mBEEF predicts that tetragonal CaIn<sub>2</sub>Te<sub>4</sub> (space group I4/m) has an orientationally averaged effective hole mass (harmonic average) of 0.614 m₀.

r2SCAN+D3(BJ) gives trigonal HgB<sub>2</sub>C<sub>8</sub>N<sub>8</sub> (space group P-3m1) a volume of 16.4 A^3/atom.

AM05 predicts that rhombohedral Ga<sub>4</sub>AlBN<sub>6</sub> (space group R3) has an orientationally averaged effective hole mass (harmonic average) of 0.694 m₀.

PET-OMAD-S (machine-learned potential) gives trigonal AgCuAl<sub>4</sub> (space group P3m1) an arithmetic mean of the Voigt and Reuss shear moduli of 28.78 GPa, a Hill-averaged Young's modulus of 78.07 GPa, a C11 of 133.6 GPa, a C12 of 67.12 GPa, a C13 of 66.43 GPa and a C33 of 147.3 GPa.

rVV10 predicts that triclinic Cu<sub>2</sub>TeI<sub>2</sub>Br<sub>4</sub> (space group P-1) (remark: doubtful) has a m<sub>e</sub>* of 0.43 m₀.

PBEsol+D3(BJ) gives trigonal MgBeZnSe<sub>3</sub> (space group P3m1) an orientationally averaged effective hole mass (harmonic average) of 0.337 m₀.

TM gives tetragonal SrMgPdGe<sub>2</sub> (space group I-4m2) a formation enthalpy of -0.61 eV atom⁻¹.

DFT-LDA predicts that CaB2SiO6 (space group R-3) has an average electronic part of the relative permittivity of 3.172, an orientationally averaged refractive index in the long-wavelength limit of 1.781 and a refractive index difference n<sub>e</sub> − n<sub>o</sub> of -0.097.